formula, symmetry, case, method, remark, E_f [eV]
ordered Hg0.5Zn0.5O, R3m, "neutral interstitial Cu atom, 28 atoms per supercell, pure elements as reference", MACE-MPA-0 (machine-learned potential), -, 0.5
Bi3SbS6, -, "neutral S vacancy (site 3 of 6) in a sheet, 30-atom cell, from the pure elements", r2SCAN+D4, doubtful: it includes the strain energy of another functional's geometry, 1.5
NbMo3S4Se4, Pm, "neutral S vacancy (site 1 of 4), 24 atoms per supercell, pure elements as reference", rev-vdW-DF2, -, 3.0
nickel disilicide (NiSi2), Fm-3m, "neutral interstitial N atom, 24-atom supercell, Si-rich conditions", MACE-MPA-0 (machine-learned potential), -, 0.8
pentatantalum trisilicide (Ta5Si3), Fmmm, "neutral Si vacancy (10-fold site), 32-atom supercell, Si-rich conditions", DFT (LDA), doubtful: it includes the strain energy of another functional's geometry, 4.6
B2 MgSc, Pm-3m, "neutral Mg vacancy, 32-atom cell, Mg-rich", DFT-r2SCAN, -, 1.9
hP12-tungsten diboride, P63/mmc, "neutral B vacancy (site 1 of 3), 48-atom supercell, B-rich conditions", PET-MAD-S 1.6 (machine-learned potential), -, 2.6
ordered InSb0.25P0.75, P-43m, "neutral P on the Sb site, 32 atoms per supercell, pure elements as reference", DFT-r2SCAN, -, -0.6
InAlPAs, R3m, "neutral Al interstitial, 28-atom cell, from the pure elements", DFT-r2SCAN, doubtful: it includes the strain energy of another functional's geometry, 3.3
Zr4CN3, P4/mmm, "neutral N vacancy (site 2 of 2), 32-atom supercell at +2.4% equibiaxial strain parallel to (001), pure elements as reservoirs", DFT-r2SCAN, doubtful, 3.7
Cd6S3SeTe2, P3m1, "neutral Te vacancy (site 1 of 2), 36-atom cell, from the pure elements", PBE+D3(BJ), doubtful: it includes the strain energy of another functional's geometry, 0.6
Ti3VSi2C2, P3m1, "neutral Ti vacancy (site 2 of 3), 32 atoms per supercell, pure elements as reference", r2SCAN+D3(BJ)-ATM, doubtful, 5.2
ordered Si0.5Ge0.375Sn0.125, P3m1, "neutral Si on the Sn site, 32 atoms per supercell, pure elements as reference", DFT (LDA), doubtful: it includes the strain energy of another functional's geometry, -0.2
GaAl2PAs2, P3m1, "neutral Al vacancy (next to 1 As and 3 P), 24 atoms per supercell, pure elements as reference", PET-MAD-S 1.6 (machine-learned potential), -, 4.9
chalcopyrite cadmium germanium diarsenide, -, "neutral As on the Ge site, 32 atoms per supercell, pure elements as reference", DFT-PBEsol, -, 1.0
ordered InSb0.75As0.25, P-43m, "neutral As vacancy, 32 atoms per supercell, pure elements as reference", DFT (LDA), doubtful: it includes the strain energy of another functional's geometry, 2.7
boron monophosphide (BP), P63/mmc, "neutral P vacancy, 48-atom supercell, P-rich conditions", rVV10, -, 6.4
LaYTe6, -, "neutral Te vacancy (next to 4 Te and 2 Y) in a sheet, 32 atoms per supercell, pure elements as reference", AM05, doubtful: it includes the strain energy of another functional's geometry, 0.5
theta-aluminum(III) oxide, -, "neutral O interstitial, 30-atom supercell, O-rich conditions", DFT (LDA), doubtful: it includes the strain energy of another functional's geometry, 1.6
Hf2ZrTiO8, Pmm2, "neutral Hf vacancy (site 1 of 2), 24-atom cell, from the pure elements", MACE-MPA-0 (machine-learned potential), -, 16.4
SnGe2SiO8, Cmm2, "neutral O vacancy (next to 2 Ge and 1 Sn), 24-atom cell, from the pure elements", MACE-MPA-0 (machine-learned potential), -, 4.5
diamond-cubic germanium, Fd-3m, "neutral Ge interstitial, 32 atoms per supercell, pure elements as reference", MACE-MPA-0 (machine-learned potential), -, 2.7
yttrium indate (YInO3), R32, "neutral O vacancy (site 2 of 2), 30 atoms per supercell, pure elements as reference", TPSS, doubtful: it includes the strain energy of another functional's geometry, 4.3
Sr4Bi3, I-43d, "neutral Sr vacancy, 28-atom cell, Bi-rich", PET-OMat-S (machine-learned potential), -, 1.4